formula & symmetry & case & functional & remark & result \\
\hline
CuAl$_2$ (copper dialuminide) & I4/mcm, no. 140 & freestanding 0.5-nm-thick (100)-oriented thin film, 5 atomic layers, both faces Al-terminated and cut 1.09 Å above the next Al layer & PBEsol on rescaled r2SCAN geometries & not checked against measurements & excess energy over the bulk crystal (0 K, surplus atoms referred to Al metal) 0.492 eV/atom; excess energy per nominal surface area (0 K, surplus atoms referred to Al metal) 1.37 J/m² \\
Mo (molybdenum) & Im-3m, no. 229 & free-standing wire, 1.01 nm across and running along [100],, 16 atoms per repeat & RPBE on rescaled r2SCAN geometries & not checked against measurements & excess energy over the bulk crystal (0 K) 1.096 eV/atom; excess energy per nominal surface area (0 K) 2.78 J/m² \\
Ag (silver) & Fm-3m, no. 225 & free-standing wire, 0.57 nm across and running along [100],, 6 atoms per repeat & PBEsol on rescaled r2SCAN geometries & not checked against measurements & excess energy over the bulk crystal (0 K) 0.940 eV/atom; excess energy per nominal surface area (0 K) 1.27 J/m² \\
NiSi$_2$ (nickel disilicide) & Fm-3m, no. 225 & free-standing wire, 0.86 nm across and running along [100],, 24 atoms per repeat, as Ni8Si16 & PBEsol on rescaled r2SCAN geometries & not checked against measurements; run without spin, though it may be magnetic & excess energy over the bulk crystal (0 K) 0.665 eV/atom; excess energy per nominal surface area (0 K) 1.76 J/m² \\
Ir & Fm-3m & free-standing 1.69 nm diameter [110] nanowire, 43 atoms per repeat & PBEsol on rescaled r2SCAN geometries & not checked against measurements & excess energy over the bulk crystal (0 K) 0.649 eV/atom; excess energy per nominal surface area (0 K) 3.12 J/m² \\
Al3Sc & Pm-3m & free-standing 1.18 nm thick (111) film, 5 atomic layers & r2SCAN & not checked against measurements & excess energy over the bulk crystal (0 K) 0.245 eV/atom; excess energy per nominal surface area (0 K) 1.36 J/m² \\
Co (cobalt) & Fm-3m, no. 225 & freestanding 1.8-nm-thick (111)-oriented thin film, 9 atomic layers & PBEsol & not checked against measurements & excess energy over the bulk crystal (0 K) 0.178 eV/atom; excess energy per nominal surface area (0 K) 2.47 J/m² \\
MoSi$_2$ (molybdenum disilicide) & I4/mmm, no. 139 & freestanding 1.19-nm-thick (101)-oriented thin film, 12 atomic layers, both faces Si-terminated and cut 0.99 Å above the next Mo layer & RPBE on rescaled r2SCAN geometries & not checked against measurements & excess energy over the bulk crystal (0 K) 0.294 eV/atom; excess energy per nominal surface area (0 K) 2.05 J/m² \\
Ta (tantalum) & Im-3m, no. 229 & free-standing wire, 0.44 nm across and running along [110],, 4 atoms per repeat & RPBE on rescaled r2SCAN geometries & not checked against measurements; run without spin, though it may be magnetic & excess energy over the bulk crystal (0 K) 2.612 eV/atom; excess energy per nominal surface area (0 K) 2.52 J/m² \\
Cu (copper) & Fm-3m, no. 225 & freestanding 0.25-nm-thick (110)-oriented thin film, 2 atomic layers & RPBE on rescaled r2SCAN geometries & not checked against measurements & excess energy over the bulk crystal (0 K) 0.701 eV/atom; excess energy per nominal surface area (0 K) 1.18 J/m² \\